{"formula": "Mg3ZnO4", "sg": "Pm-3m", "case": "+2% biaxial strain in the (001) plane, other dimensions held", "xc": "DFT-LDA", "remark": "doubtful", "lowest optical-branch frequency at the BZ center (negative for an imaginary mode) [1/cm]": 172.0}